formula & system & theory & remark & result \\
\hline
bare Ru(0001) & reaction [C5H14NSi]* + HfCp2Me2 → Me* + [C5H14NSi]Hf(C5H5)2Me* (HfCp2Me2 = bis(cyclopentadienyl)dimethylhafnium) at a full inhibitor layer of (dimethylamino)trimethylsilane (bound by SiMe3(NMe2) → SiC5H14N* + ½ H2; 1.9 per nm²), 1.57 nm² cell & rev-vdW-DF2//r2SCAN+rVV10 & not checked against measurements & reaction energy before product desorption, relative to the separated reactants 0.28 eV \\
clean Cu(111) & bis(acetylacetonato)dicarbonylruthenium adsorbed on a full inhibitor layer of butanethiol (bound by BuSH → C4H9S* + ½ H2; 6.1 per nm²), less one molecule per cell,, cell footprint 1.48 nm² & r2SCAN+rVV10 & not checked against measurements & adsorption energy for molecular (undissociated) adsorption, negative if favourable -0.91 eV \\
clean TiN(100) & reaction [C11H19O2]* + Ru(tmm)(CO)3 → [C11H19O2]Ru(tmm)(CO)2* + CO (Ru(tmm)(CO)3 = tricarbonyl(trimethylenemethane)ruthenium) at a full inhibitor layer of 2,2,6,6-tetramethyl-3,5-heptanedione (enol) (bound by Hthd → C11H19O2* + ½ H2; 1.7 per nm²), less one molecule per cell,, 10 Pa gas pressure, 1.78 nm² cell & transition-state theory on optB88-vdW//r2SCAN+rVV10 & not checked against measurements; a lower path may exist; a structure isn't fully relaxed; from a constrained structure, not a true saddle; its electronic state is in doubt; with estimated vibrations & Arrhenius activation energy E$_a$ with the adsorbed state as initial state, T = 250 °C 3.90 eV; log10[k(250 °C)/s⁻¹] for the adsorbed precursor state reacting -24.5; log10 of the reaction probability per surface collision at 250 °C -31.2 \\
clean W(110) & H2 adsorbed on a full inhibitor layer of trimethoxy(phenyl)silane (bound by SiPh(OMe)3 → SiC9H13O3* + ½ H2; 1.3 per nm²), 10 Pa gas pressure, 1.48 nm² cell & transition-state theory on r2SCAN+rVV10 & this method missed its lab check on layers' densities and losses; some of the layer's molecules broke further as it was packed & log10 of the equilibrium site occupancy (fraction of sites) by the intact molecule at 250 °C, neglecting reactions -7.7 \\